Simulation summary

According to DFT-r2SCAN, rhombohedral Ti6C5Sb (R3m) has a formation energy of -0.90 eV atom⁻¹. At the DFT-r2SCAN level, tetragonal La3O4Cl (P4/mmm) shows a formation energy of -3.56 eV atom⁻¹. At the DFT-r2SCAN level, trigonal ThScCsBTe2 (P3m1) shows a formation energy of -0.89 eV atom⁻¹. At the DFT-r2SCAN level, monoclinic Ru8Ba3O24 (P2/m) shows a formation energy of -1.45 eV atom⁻¹. According to DFT-r2SCAN, NaSnN (P4/nmm) has a formation energy of 0.30 eV atom⁻¹. At the DFT-r2SCAN level, rhombohedral BiCsO3 (R-3) shows a formation energy of -1.24 eV atom⁻¹. At the DFT-r2SCAN level, monoclinic SnSi9 (P2_1) shows a formation energy of 0.05 eV atom⁻¹. According to DFT-r2SCAN, Ba4Bi3ReO12 (R3c) has a formation energy of -2.13 eV atom⁻¹. At the r2SCAN+U+rVV10 level, V2OF8 (P-1) shows a formation energy of -2.74 eV atom⁻¹. At the DFT-r2SCAN level, triclinic IrRhBi2Ba4O10 (P-1) shows a formation energy of -1.92 eV atom⁻¹. At the DFT-r2SCAN level, rhombohedral Pt2Ir5 (R-3m) shows a formation energy of 0.02 eV atom⁻¹. According to DFT-r2SCAN, triclinic Ag7CmNbV7O8F32 (P1) has a formation energy of -2.63 eV atom⁻¹. At the DFT-HSE06 level, HfSnO4 (Cmmm) shows a formation energy of -2.64 eV atom⁻¹. At the r2SCAN+rVV10 level, monoclinic vanadium antimonate (C2/c) shows a formation energy of -2.06 eV atom⁻¹. According to DFT-r2SCAN, cubic RuBa2O6 (Fm-3m) has a formation energy of -1.81 eV atom⁻¹. According to DFT-r2SCAN, V5B2HS (I4/mcm) has a formation energy of -0.77 eV atom⁻¹. According to DFT-r2SCAN, tetragonal Zr2Te (P4/nmm) has a formation energy of -0.67 eV atom⁻¹. At the DFT-r2SCAN level, monoclinic AlPt6Co3Nb20 (P2/m) shows a formation energy of -0.40 eV atom⁻¹. At the r2SCAN+rVV10 level, triclinic AlGaTe2 (P-1) shows a formation energy of -0.44 eV atom⁻¹. According to r2SCAN+rVV10, orthorhombic In7AsP6 (Cmc2_1) has a formation energy of -0.35 eV atom⁻¹. At the DFT-r2SCAN level, monoclinic Hf5BN3 (Cm) shows a formation energy of -1.48 eV atom⁻¹. At the r2SCAN+rVV10 level, rhombohedral LiNaGe (R-3m) shows a formation energy of -0.26 eV atom⁻¹. At the r2SCAN+rVV10 level, Pb18Ti5WO36 (Cm) shows a formation energy of -1.74 eV atom⁻¹. According to DFT-r2SCAN, tetragonal Ti10C9N (P4/m) has a formation energy of -1.09 eV atom⁻¹. According to DFT-r2SCAN, CrVO4-type indium phosphate has a formation energy of -2.25 eV atom⁻¹. At the r2SCAN+rVV10 level, CdSc2Se4 (Fd-3m) shows a formation energy of -1.62 eV atom⁻¹. At the r2SCAN+U level, monoclinic KBa7Cu4As7O32S (Pm) shows a formation energy of -2.09 eV atom⁻¹. According to r2SCAN+rVV10, SrIn2S4 (Cccm) has a formation energy of -1.28 eV atom⁻¹. At the DFT-r2SCAN level, tetragonal Li8OS3 (I4/mmm) shows a formation energy of -1.55 eV atom⁻¹. According to r2SCAN+rVV10, CuInZr2S6 (P-1) has a formation energy of -1.29 eV atom⁻¹. At the DFT-r2SCAN level, tetragonal AgBS2 (I-42d) shows a formation energy of -0.33 eV atom⁻¹. According to DFT-r2SCAN, tetragonal Co4LuSi2 (P4_2/mnm) has a formation energy of -0.44 eV atom⁻¹.